Simulation summary

Ga3SiCN3 (120) surface [Pmn21, orthorhombic]
functional: the study of adsorption in HSE06+D4 (starting from r2SCAN+rVV10's structures)
HSE06+D4 adsorption energy of oxygen: 0.05 eV
HSE06+D4 adsorption energy of sulfur: -1.40 eV
difference in adsorption energies ΔE_ads(O) − ΔE_ads(S) from D4-corrected HSE06: 1.456 eV

SrAl2Te2Se2 (011) surface [Cccm, orthorhombic]
functional: the study of adsorption in HSE06+D4 (starting from r2SCAN+rVV10's structures)
HSE06+D4 adsorption energy of oxygen: 0.63 eV
HSE06+D4 adsorption energy of sulfur: -0.08 eV
difference in adsorption energies ΔE_ads(O) − ΔE_ads(S) from D4-corrected HSE06: 0.705 eV